Simulation summary

Q: What does r2SCAN meta-GGA give for B on the Si site at the (011) twin boundary in C54 TiSi2 (on the Si site 2.0 Å from the boundary plane, 1 solute atom per 1.13 nm², a < b < c setting) (remark: not checked against measurements)?
A: The segregation energy E_seg (zero: solute substituting in bulk TiSi2, negative: bound) is -0.12 eV.